Simulation summary

Fe<sub>3</sub>Ge (No. 223) was studied in r2SCAN, where its L* equals 83, its redness (a*) equals -1, its CIELAB b* equals 0.00 and its chroma (C*<sub>ab</sub>) equals 1.
Within r2SCAN+rVV10, C<sub>12</sub>H<sub>19</sub>N<sub>3</sub>O<sub>2</sub> (No. 2) is found to have a second-order elastic constant C<sub>44</sub> of 9.4 GPa, a second-order elastic constant C<sub>55</sub> of 9.5 GPa, a second-order elastic constant C<sub>66</sub> of 3.9 GPa, a second-order elastic constant C<sub>14</sub> of 1.9 GPa, a second-order elastic constant C<sub>15</sub> of -3.0 GPa and a second-order elastic constant C<sub>16</sub> of -1.1 GPa.